Calculated properties

r2SCAN+rVV10 gives a Be2GeSiN4(102) slab (I-4) (remark: may be polar) a surface energy of 2.90 J m-2. r2SCAN+rVV10 predicts that a MgHgGe2P4(101) slab (I-4) has a surface energy of 0.87 J m-2. r2SCAN+rVV10 gives a Cs2In7Sb(104) slab (P-4m2) a surface energy of 0.56 J m-2. r²SCAN predicts that a BaAs8(011) slab (P-1) has a surface energy of 0.48 J m-2. r2SCAN+U predicts that a BaBi3Fe3TiO12(10-14) slab (R3) has a surface energy of 0.82 J m-2. r²SCAN gives a (10-10) slab of LaSeF (lanthanum fluoroselenide) (P6_3/mmc) a surface energy of 0.61 J m-2. r²SCAN gives the (211) surface of Fe4Pd5 (I4/mmm) a surface energy of 1.82 J m-2. r²SCAN gives an AgZn2GaO4(102) slab (I-42m) a surface energy of 1.07 J m-2. r²SCAN gives a ZrTi2Ni(100) slab (Cmcm) (no spin) a surface energy of 2.11 J m-2. r2SCAN+U gives a manganese(II) aluminate spinel(100) slab (Fd-3m) a surface energy of 1.50 J m-2. r²SCAN gives a ZrFeSi(201) slab (Pnma) a surface energy of 2.52 J m-2. r²SCAN gives a KTaWO6(010) slab (Ima2) a surface energy of 0.92 J m-2. r²SCAN predicts that a Ba3Lu4O9(10-17) slab (R3) has a surface energy of 1.11 J m-2. r²SCAN gives a Mn3Co3Ga2(10-11) slab (R3m) a surface energy of 2.16 J m-2. r2SCAN+rVV10 predicts that a Hg2Zn2TeS3(10-1) slab (C2) has a surface energy of 0.47 J m-2. r²SCAN predicts that a Li2Pr2Cu15(01-12) slab (R-3m) has a surface energy of 1.29 J m-2. r²SCAN predicts that a CuMg2InSe4(010) slab (Pmn2_1) has a surface energy of 0.44 J m-2. r²SCAN gives a PuRuB4(021) slab (Cmmm) a surface energy of 2.61 J m-2. r2SCAN+rVV10 predicts that a CaIrSn2(170) slab (Cmcm) has a surface energy of 1.07 J m-2. r²SCAN gives a BaGa2SiS6(001) slab (P1) (remark: may be polar) a surface energy of 0.52 J m-2. r²SCAN predicts that a MnFe14Ga(100) slab (Cmmm) has a surface energy of 2.20 J m-2. r²SCAN predicts that the (100) surface of SrY2O4 (Pnma) has a surface energy of 1.17 J m-2. r²SCAN gives a ScNiSn(201) slab (Pnma) (no spin) a surface energy of 1.35 J m-2. r²SCAN predicts that a Zr7O11N2(12-1) slab (P1) has a surface energy of 1.22 J m-2. r²SCAN predicts that a CoCu3Al4(104) slab (P4/mmm) has a surface energy of 1.32 J m-2. r²SCAN gives an ordered Hf0.125Zr0.875(101) slab (Immm) a surface energy of 1.92 J m-2. r2SCAN+U gives a (1-11) slab of rhodonite (manganese(II) metasilicate) (P-1) a surface energy of 0.83 J m-2. r²SCAN predicts that the (21-30) surface of Hf9W4Se (P63/mmc) has a surface energy of 1.92 J m-2. r²SCAN gives a V6Mo(3-1-21) slab (R-3) a surface energy of 2.92 J m-2. r²SCAN predicts that a Na6ScTa3Si6O24(101) slab (P1) has a surface energy of 1.22 J m-2. r²SCAN gives a DyFe2Si2(001) slab (I4/mmm) a surface energy of 2.02 J m-2. r²SCAN predicts that an Ag6Au7(0001) slab (R-3m) has a surface energy of 0.85 J m-2.